DFT results

* the reaction HCOOH* → CHOH* + O* on Mo(321) precovered with 10.8 F per nm², 1.11 nm² cell: RPBE//rev-vdW-DF2 (remark: any barrier to entering the layer is left out) transition-state energy relative to the gas-phase reactant 0.79 eV
* CH₃CH(CH₃)OH* → CH₃C(CH₃)OH* + H* on Ru(0001) precovered with 9.8 CO/nm², surface cell area 1.02 nm²: optB88-vdW//rev-vdW-DF2 (remark: the same calculation in rev-vdW-DF2 missed its lab check on clean surfaces' barriers; the barrier may be too high, as the path starts above the reactants' lowest state; the barrier may be too low, as DFT didn't follow the whole path; any barrier to entering the layer is left out) transition-state energy relative to the gas-phase reactant 0.02 eV
* the reaction N2H4* → NH2NH* + H* on Ir(211) precovered with 1.8 CH2CHCH2 per nm², 1.09 nm² cell: r2SCAN+rVV10//rev-vdW-DF2 (remark: the same calculation in rev-vdW-DF2 missed its lab check on clean surfaces' barriers; any barrier to entering the layer is left out) transition-state energy relative to the gas-phase reactant -1.22 eV
* dissociation of adsorbed SiH₃N(CH₃)₂ into adsorbed N(CH₃)₂ and SiH₃ on the Si-terminated (111) surface of C54 TiSi₂ carrying 8.8 Br atoms per nm², surface cell area 1.36 nm²: RPBE//rev-vdW-DF2 (remark: the layer has a lower arrangement that the search missed; the surface itself rearranges; the layer rearranges into a higher form than its reference, and a lower one may exist; the search may have missed a lower arrangement of the layer; may include a further rebuilding of the surface; the layer is metastable; only an estimate, as no saddle converged) transition-state energy relative to the gas-phase reactant 3.77 eV
* reaction Al(CH3CH(CH2)CH3)3* → Al(CH3CH(CH2)CH3)2* + CH3CH(CH2)CH3* on Al/Ni-terminated NiAl(110) precovered with 2.4 Me-amd per nm², 1.64 nm² cell, Me-amd: N,N'-dimethylacetamidinate: rev-vdW-DF2 (remark: this method missed its lab check on clean surfaces' barriers; the layer rearranges into a higher form than its reference, and a lower one may exist; any barrier to entering the layer is left out) transition-state energy relative to the gas-phase reactant 0.00 eV
* the reaction Rh(cod)(Cp)* → Rh(cyclo[CH2CH2CHCHCH2CHCHCH])(Cp)* + H* on Rh(211) precovered with 7.9 O per nm², 1.78 nm² cell, cod: 1,5-cyclooctadiene: rev-vdW-DF2 (remark: this method missed its lab check on clean surfaces' barriers; the barrier may be too high, as the path starts above the reactants' lowest state; the layer rearranges into a higher form than its reference, and a lower one may exist) transition-state energy relative to the gas-phase reactant -0.15 eV, transition-state energy relative to that on the clean surface, both referenced to the gas phase 2.59 eV
* CoCl₂* dissociation to CoCl* and Cl* on the Co/Si-terminated CoSi(100) surface with 13.7 preadsorbed Si atoms per nm², surface cell area 1.17 nm²: RPBE//rev-vdW-DF2 (remark: the saddle has no imaginary mode on a rigid slab; the top lies below the separated reactants or products) transition-state energy relative to the gas-phase reactant -2.41 eV, transition-state energy relative to that on the clean surface, both referenced to the gas phase -0.31 eV
* reaction Mo(CO)₆* → Mo(CO)₅* + CO* on Si-terminated tetragonal MoSi₂(112) precovered with 4.8 CH₃ per nm², surface cell area 1.65 nm²: RPBE//rev-vdW-DF2 (remark: the surface itself rearranges; the layer rearranges into a higher form than its reference, and a lower one may exist) transition-state energy relative to the gas-phase reactant 5.01 eV